DFT results

compound, case, theory, remark, indium-115 quadrupole coupling constant eQV_zz/h [MHz], asymmetry parameter η, Voronoi spin population of the atom [electrons], s-orbital spin population in the atom's PAW sphere [electrons], atomic p spin population ρp (PAW sphere) [electrons], d contribution to the site's PAW-sphere spin magnetisation [electrons]
cubic indium sesquioxide, "Be-on-In substitution (Be_In), charge +1, spin 1, on the In site with 6 O at a mean 2.19 Å, about C1 symmetry, nucleus: In with 6 O at 2.11 to 2.25 Å, 2.25 Å from the atom with the most spin", HSE06, "a lower, rearranged state exists", 161, 0.36, -0.005, -0.003, -0.005, -0.001